Simulation summary

the reaction cyclo[CH2CH2CHCHCH]* → CpH* + H* on Al-terminated NiAl(100)
functional: optB88-vdW//rev-vdW-DF2
remark: not checked against measurements
energy change of the surface reaction, each species adsorbed on its own: -0.46 eV

dissociation step *Ir(CH₂CHCH₂)(CH₂CHCH) → *Ir(CH₂CHCH₂) + *CH₂CHCH on the (100) facet of Ir
functional: RPBE//rev-vdW-DF2
remark: this method puts whole depositions too far uphill
energy change of the surface reaction, each species adsorbed on its own: 0.05 eV